| compound | space group | case | functional | remark | result |
|---|---|---|---|---|---|
| surface-bound SiBr₂Cl₂ on (210)-oriented HfSi (silicon termination, axial lengths b < c < a) | - | - | detailed balance with unit sticking on optB88-vdW//rev-vdW-DF2 | the same calculation in rev-vdW-DF2 missed its lab check on binding energies | log10 of the desorption rate constant in s⁻¹ at 200 °C 7.7; log10 of the desorption rate constant in s⁻¹ at 300 °C 9.2; log10 of the desorption rate constant in s⁻¹ at 400 °C 10.2 |
| amorphous Ga2O3 | - | O atom (neighbours Ga at 1.82 Å (which has 4 O), Ga at 1.90 Å (5 O), Ga at 1.97 Å (5 O)), defect-free, quenched sample 3 | r2SCAN ΔSCF | not checked against measurements; a learned potential made the glass | ΔEB(O 1s) with respect to the pristine-film O average -0.26 eV |
| pre-abstraction complex for RuCl₂(CO)₃ + SiH₃ → RuCl(CO)₃ + SiH₃Cl (gas phase) | - | doublet state | ωB97X-D3(BJ) | - | ΔS(298 K, 1 bar) relative to separated reactants -144.8 J/(mol K); length of the additional Ru-Si bond between the two reactants 2.42 Å; Ru-Si Mayer bond order (extra bond between the reactants) 0.82; sum of Hirshfeld charges on the atoms of the first reactant 0.07 e; total spin population on the atoms of the first reactant 0.96 |
| bare copper(111) | - | reaction [C2H3O2]* + Hf(NO3)4 → NO3* + [C2H3O2]Hf(NO3)3* at a full inhibitor layer of acetic acid (bound by AcOH → C2H3O2* + ½ H2; 6.7 per nm²), less one molecule per cell,, lateral cell area 1.48 nm², under 10 Pa of gas | transition-state theory on optB88-vdW//r2SCAN+rVV10 | not checked against measurements; from a constrained structure, not a true saddle; the product can fall back, so it assumes a further step that takes 1 s; the top may be a constrained point on the way into the layer; with estimated vibrations | log10 of the net turnover frequency in s⁻¹ at 150 °C, neglecting competing reactions 2.2; log10 of the net turnover frequency in s⁻¹ at 250 °C, neglecting competing reactions -0.9; log10 of the net turnover frequency in s⁻¹ at 350 °C, neglecting competing reactions -3.0 |
| cubic Mo₃Si | Pm3̄n | off-center C on the Si site | RPBE + defect scattering theory | not checked against measurements | residual resistivity increase per at.% of defects, dilute limit 6.25 μΩ cm per at.% |
| the gas-phase dissociative electron attachment e⁻ + HtBu-amd → tBu-amd⁻ + H | - | parent molecule: N,N'-di-tert-butylacetamidine | r2SCAN-D4//ωB97X-D3(BJ) | not checked against measurements | 0 K thermochemical threshold energy 2.09 eV |
| alpha-AlF3 | R-3c | Zn on Al's site | DFT (r2SCAN) | - | unpaired electron count at charge 0 1; unpaired electron count at charge -1 0.0 |
| orthorhombic NiSi | Pnma | migration of the nickel vacancy, diffusion of a constituent element, unit-cell axis lengths b < a < c, rich conditions set by equilibrium with the elemental solids or by vacancy formation energies falling to zero, other compounds disregarded | DFT (r2SCAN) | this method missed its lab check; an upper bound; diffusion in real samples may be far faster | activation energy for diffusion including vacancy formation in the nickel-rich limit 4.60 eV; activation energy for diffusion including vacancy formation in the silicon-rich limit 3.65 eV |
| the gas-phase reaction Ga(iPr)Cl2 → GaHCl2 + propene | - | - | transition-state theory on PBE0-D3(BJ) | not checked against measurements | log10 k_uni (s⁻¹) in the high-pressure limit at 200 °C -8.5; log10 k_uni (s⁻¹) in the high-pressure limit at 300 °C -4.8; log10 k_uni (s⁻¹) in the high-pressure limit at 400 °C -2.1 |
| free-standing (001) slab of polar orthorhombic (Pca21) ZrO₂ with 12 cation layers | - | c as the polar axis, uptake of 2 H₂O per surface plus transfer of 1 H⁺ from the positive to the negative surface, cell area 27 Å² | r2SCAN+rVV10 | not checked against measurements | ⟨q_Bader⟩ of cations in cation layer 7 (numbered from the surface that P points to) 2.68 e; ⟨q_Bader⟩ of cations in cation layer 8 (numbered from the surface that P points to) 2.68 e; ⟨q_Bader⟩ of cations in cation layer 9 (numbered from the surface that P points to) 2.68 e; ⟨q_Bader⟩ of cations in cation layer 10 (numbered from the surface that P points to) 2.68 e; ⟨q_Bader⟩ of cations in cation layer 11 (numbered from the surface that P points to) 2.68 e; ⟨q_Bader⟩ of cations in cation layer 12 (numbered from the surface that P points to) 2.69 e |
| cubic AlNi | Pm3̄m | glide on (112) with slip vector 1/2[111̄] | RPBE on r2SCAN geometries | not checked against measurements | unstable stacking fault energy γ_usf with relaxation only normal to the slip plane 807 mJ/m²; γ-surface energy at the full slip vector, atoms relaxed only perpendicular to the slip plane 850 mJ/m² |
| the aqueous equilibrium [TiF4(H2O)2] + F⁻ ⇌ [TiF5(H2O)]⁻ + H2O | - | - | ωB97M-V/SMD//B3LYP-D4 with 12 explicit outer waters | this method missed its lab check; the method's mean absolute error on like measurements is 1.8 log units | log K for binding at 25 °C 6.3; standard reaction free energy ΔG° at 25 °C -35.8 kJ mol⁻¹ |
| an extra Zn atom in organosilicate glass (SiCOH) with CH2 as a quarter of its bridges | - | charge +2, Fermi level at mid-gap, mean over cells' lowest sites | PBEsol on r2SCAN geometries | not checked against measurements; the glass is a bond-switching model | incorporation energy with respect to bulk Zn 4.06 eV; solution energy relative to an isolated Zn atom 2.48 eV |
| Ta-doped ZnO (P63mc, 2.08% of Zn sites substituted, 8.8×10²⁰ cm⁻³) | - | non-SOC calculation, ordered array of charge-neutral dopants, undoped r2SCAN cell parameters, dopant point group 3m | HSE06 on r2SCAN geometries | not checked against measurements; its carriers are neither clearly free nor bound | host-core-aligned shift of the valence band maximum (VBM) with doping -0.043 eV; spectral weight retained by the valence band edge 82 %; tantalum character of the valence band edge 0.1 % |
| PH₃ on Co(0001) | - | - | RPBE//rev-vdW-DF2 | the same calculation in rev-vdW-DF2 missed its lab check on binding energies; some starts fell apart, so it may be short-lived | free energy of adsorption with harmonic vibrational contributions at 200 °C and 10 Pa 0.38 eV; free energy of adsorption with harmonic vibrational contributions at 300 °C and 10 Pa 0.60 eV; free energy of adsorption with harmonic vibrational contributions at 400 °C and 10 Pa 0.82 eV |
| gaseous ScMe3 | - | - | PBE0-D3(BJ) | - | permanent dipole moment 1.62 D; ε_HOMO -6.71 eV; theoretical HOMO–LUMO gap 4.94 eV; E_ZPVE 261.0 kJ mol⁻¹; S⦵(298 K) 404 J/(mol K); harmonic wavenumber of the strongest infrared band 559 cm⁻¹ |
| tetragonal WSi2 | I4/mmm | - | RPBE | not checked against measurements | a-axis ρ₀λ figure of merit in the constant-mean-free-path approximation 53.7 ×10⁻¹⁶ Ω m²; product of bulk resistivity and electron mean free path for current along c, with constant mean free path 41.8 ×10⁻¹⁶ Ω m²; direction-averaged ρ₀λ product (constant mean free path approximation) 49.0 ×10⁻¹⁶ Ω m² |
| 1T-HfS₂-monolayer-supported Ru6 cluster | - | - | r2SCAN+rVV10 | this method missed its lab check; reactions weren't searched for, so a lower one may exist | energy difference E(surface bonds broken) − E(lowest intact form) -2.27 eV |
| gas-phase fragmentation of the rearranged NbF₅(CO)⁺ cation to F⁺ and neutral NbF₄(CO) | - | - | ωB97M-V//ωB97X-D3(BJ) | not checked against measurements | dissociation energy at 0 K 10.77 eV |
| 3-hexyne adsorbed on TiN(111), with a full layer of O in the places of the next N, and H on one O in three | - | undissociated, 0.62 molecules/nm² | r2SCAN+rVV10 | an idealized termination | shortest adsorbate-surface C(ads)···H(surf) contact (non-bonded) 2.08 Å |
| Ge(110) covered with hydrogen except at the reacting site | - | band of the Ge-H stretch of GeH bonded to three Ge (2 modes per cell) at the reacting site after the step AsH3(g) → AsH2* + H* (at two bonded surface atoms (bare Ge and bare Ge)), supercell cross-section 1.4 nm² | r2SCAN+rVV10 | the product may have lower forms | mean internuclear distance r of the bonds taking part in the stretch 1.545 Å; Cartesian IFC between the bonded atoms in the bond direction 14.7 eV/Å² |
| clean (110) surface of tungsten | - | P atom (in HP; bonded to H, and to 4 W of the surface) of reacted PH3 (split into HP (on W) and 2 × H (on W)), at a coverage of 0.88/nm² | r2SCAN on r2SCAN+rVV10 geometries | other products may be lower | Bader atomic charge q(P) in the electronic ground state -0.30 e; net Bader charge of the core-ionized phosphorus atom, core-hole charge included -0.73 e; ΔN_Bader of the adsorbate (core-hole state minus ground state, overestimates charge transfer) 0.97 |
| (0001)-oriented α-quartz (SiO₂) with 9.7 × 10¹⁴ geminal surface hydroxyls per cm² | - | etch step (*O)SiF3 + Cl2(g) → *OCl + SiClF3(g) (Cl2 breaking the last Si-O back bond; once the site has reacted with 1 HF), supercell cross-section 1.44 nm² | r2SCAN+rVV10 | so low a frequency is only rough | lower bound on the magnitude of the TS imaginary frequency 108 cm⁻¹ |
| hydroxylated monoclinic HfO2(-111), with 2.3 terminal OH and 2.3 bridging OH per nm² | - | reaction O-H* + O-HfI3* → (O)2HfI2* + HI (later ligand exchange; following O-H* + HfI4 → O-HfI3* + HI; the grafted Hf is bonded to two O and one OH of the surface), 1.31 nm² cell | rev-vdW-DF2//r2SCAN+rVV10 | r2SCAN+rVV10 missed its lab check on barriers | Ea 1.12 eV; Ea,rev (from adsorbed products) 0.18 eV; max(Ej − Ei) over all states i and later states j of the reaction path, including the desorbed state 1.66 eV |